Simulation summary

aqueous-phase scission of the scandium–oxygen bond in ScCl2(H2O)-OSc(OH)2(H2O) (a molecular model for Sc2O3) by H3PO4, with 3 extra explicit water molecules and 1 M etchant, route where the new group first attaches to the metal
functional: ωB97M-V/C-PCM//B3LYP-D4
remark: this method missed its lab check; the change with temperature is unreliable; the metal has fewer neighbors than in many solids, so may react far more easily than its film; the metal may hold too few waters; ωB97M-V's barriers on metals are below measured ones; forms with a further bridge, which can be much lower, were left out
log10 of the Eyring rate constant per bond (s⁻¹) at 80 °C and 1 M etchant: 4.4
log10 of the Eyring rate constant per bond (s⁻¹) at 160 °C and 1 M etchant: 5.7

aqueous H2O2 with NH3 oxidizing the Ge-Ge bond of the germanium model cluster GeH2(OH)-GeH3, 3 additional explicit water molecules, 1 M preassociated etchant, single-step oxidation
functional: r2SCAN-D4/SMD//B3LYP-D4
remark: this method missed its lab check; the change with temperature is unreliable; ωB97M-V's barriers for Ge and SiGe are far above those from measured etch rates
log10 of the Eyring rate constant per bond (s⁻¹) at 80 °C and 1 M preassociated etchant: 1.5